Calculated properties

1. NbCa₅N₄F₂ (Amm2, No. 38): DFT-PBEsol DOS near E_F (about ±0.4 eV) 0.205 states/eV per atom
2. NiPdCo₂ (P3m1, No. 156), substitutional copper impurity at the palladium site (Cu_Pd) (next to 3 Co and 9 Pd), dopant: Cu, 25%: DFT (LDA) spin polarization ratio near the Fermi energy -57.95 %, total magnetic moment per cell 16.51 μB, largest local spin magnetic moment μ_spin 1.776 μB
3. CuPt₄Se₈ (R3̄m, No. 166), substitutional phosphorus impurity at the selenium site (P_Se) (3-fold site), 1 out of 16: DFT-r2SCAN lattice constant a 7.404 Å, cell length c 17.84 Å, mean dopant–neighbour distance over the 3 closest atoms 2.410 Å, per-atom volume change ΔV/V_0 -0.740 %
4. SnZr₂ (Pnma, No. 62): DFT-r2SCAN DOS near E_F (about ±0.4 eV) 0.809 states/eV per atom
5. TiRhCoSn (F-43m): DFT-r2SCAN (remark: not the ground state) DOS near E_F (about ±0.4 eV) 0.242 states/eV per atom, spin polarization ratio near the Fermi energy 73.94 %, largest local spin magnetic moment μ_spin 1.650 μB
6. La₄Ca₂As₃N₂ (I4/mmm, No. 139), neutral lanthanum monovacancy (V_La), supercell of 33 atoms: DFT-r2SCAN mean outward relaxation of the nearest neighbours around the defect 0.215 Å, maximum displacement of a host atom from its unrelaxed position 0.678 Å
7. kesterite-type ZnCu₂GeTe₄, substitutional lead impurity at the germanium site (Pb_Ge), 1 out of 4: DFT-HSE06 (remark: doubtful) theoretical largest gap near E_F 0.396 eV
8. orthorhombic zinc silicon nitride (Pna2₁, No. 33), substitutional ruthenium impurity at the zinc site (Ru_Zn), dopant: Ru, 25%: PBEsol+DMFT maximum long-time d-shell magnetic moment in the paramagnetic phase 1.730 μB, largest instantaneous d-shell magnetic moment 2.026 μB
9. Cu₂Pd₅Hf (C2/m, No. 12), neutral palladium monovacancy (V_Pd) (next to 4 Cu, 2 Hf and 6 Pd), supercell of 32 atoms: HISS DOS near E_F (about ±0.4 eV) 0.214 states/eV per atom
10. Sc₂Sb (P4/nmm, No. 129), (101) facet, 11.0 Å thin film: r2SCAN+SOC (remark: doubtful: it includes the strain energy of another functional's geometry) specific surface energy 1.54 J/m²
11. Mg₈N₄HF₃ (R3̄m, No. 166): HSE06+BSE electron–hole binding energy of the lowest direct excitonic state 0.614 eV, lowest bright exciton energy 2.836 eV, energy at which optical absorption first reaches 10 per micrometre 2.754 eV, reflectivity R(λ = 589 nm) 12.76 %, refractive index n (λ = 589 nm) 2.111
12. alpha-quartz germanium dioxide (P3₁21, No. 152), substitutional nickel impurity at the germanium site (Ni_Ge), dopant: Ni, 16.7%: DFT-HSE06 theoretical largest gap near E_F 1.315 eV, theoretical gap between the highest occupied and lowest unoccupied levels 1.315 eV, total magnetic moment per cell 4 μB, largest local spin magnetic moment μ_spin 2.182 μB [lab value: undoped GeO2 (hexagonal, quartz type, P3121): band gap 6.6 eV]
13. Ni₂PdPt₂Fe₅ (P4/mmm, No. 123): PET-OMat-S (machine-learned potential) (remark: without LO-TO splitting) highest optical phonon frequency at Γ 269 cm-1
14. CuNi₄Y₂P₃ (P4̄m2, No. 115), neutral phosphorus monovacancy (V_P) (4-fold site), supercell of 40 atoms: DFT-HSE06 DOS near E_F (about ±0.4 eV) 0.369 states/eV per atom
15. Ru₄YP₂ (P4₂/mnm, No. 136), (001) facet, 7.5 Å thin film: DFT-r2SCAN specific surface energy 2.33 J/m²
16. Y2OsNiGe4 (Pm): DFT-r2SCAN DOS near E_F (about ±0.4 eV) 0.465 states/eV per atom
17. AlY₂ (Pnma, No. 62), (010) facet, 7.6 Å thin film: DFT-r2SCAN work function Φ 3.58 eV
18. Ga₂Ca₂Sr (I4/mmm, No. 139): DFT-HSE06 theoretical bandgap 0.00 eV
19. IrRu₂Si₃ (P4/mmm, No. 123), (101) facet, 5.6 Å thin film: mBEEF (remark: doubtful) DOS near E_F (about ±0.2 eV) 0.351 states/eV per atom
20. tetragonal lead titanate, substitutional phosphorus impurity at the titanium site (P_Ti), 1 out of 8: DFT-r2SCAN substitutional energy 5.61 eV
21. MoNbTa₃S₁₀ (Cm, No. 8), substitutional chlorine impurity at the sulfur site (Cl_S) (site 7 of 10), 1 out of 30: r2SCAN+D3(BJ) substitutional energy -0.62 eV
22. SnPd₅ (Cmmm, No. 65), (100) facet, 8.0 Å thin film: DFT (LDA) work function Φ 5.22 eV
23. ordered inverse spinel magnesium orthotitanate, substitutional iron impurity at the titanium site (Fe_Ti), 1 out of 4: r2SCAN+SOC total magnetic moment per cell 2 μB, largest local spin magnetic moment μ_spin 1.863 μB, maximum absolute local orbital moment 0.027 μB
24. Hf4Zr3C2N5 (Cm), B substituting for C (next to 3 Hf and 3 Zr), 1 in 6: DFT-r2SCAN lattice constant a 5.633 Å, lattice constant b 3.253 Å, cell length c 18.66 Å, mean dopant–neighbour distance over the 6 closest atoms 2.323 Å, per-atom volume change ΔV/V_0 0.597 %
25. Gd₄Sr₃O₉ (R3, No. 146), neutral strontium monovacancy (V_Sr) (site 1 of 3), 32-atom simulation cell, with respect to the elemental phases: DFT-r2SCAN defect formation energy 8.17 eV
26. Cu₂Au₇ (P6̄2m, No. 189), substitutional mercury impurity at the gold site (Hg_Au) (12-fold site), 1 out of 21: r2SCAN+rVV10 (remark: doubtful: it includes the strain energy of another functional's geometry) substitutional energy 0.11 eV
27. magnesium orthogermanate (Mg₂GeO₄) (I4₁/amd, No. 141): MS-B86bl reflectivity R(λ = 589 nm) 8.553 %, refractive index n (λ = 589 nm) 1.827, optical constant k at λ = 589 nm 0.000, refractive index n (λ = 193 nm) 1.962, optical constant k at λ = 193 nm 0.311 [lab value: Mg2GeO4 (spinel, Fd-3m): refractive index 1.768 (at 589 nm)]
28. Cu₂USr₂S₅ (C2/m, No. 12), (010) facet, 5.9 Å thin film: DFT-PBEsol magnetization M 0.20 Bohr magnetons per atom
29. ZnAgZr₄ (P4/mmm, No. 123): r2SCAN+D3(BJ)-ATM DOS near E_F (about ±0.2 eV) 0.750 states/eV per atom
30. PtSn₄S₅Se₅ (Cm, No. 8): r2SCAN+D3(BJ) harmonic mean of the directional hole effective masses 0.503 m_e
31. Ba2MgZn3Ga4 (C222): optPBE-vdW DOS near E_F (about ±0.4 eV) 0.532 states/eV per atom
32. silver aluminum telluride (AgAlTe₂) (I4̄2d, No. 122), substitutional mercury impurity at the silver site (Hg_Ag), 1 out of 8: DFT (LDA) theoretical gap between the highest occupied and lowest unoccupied levels 0.000 eV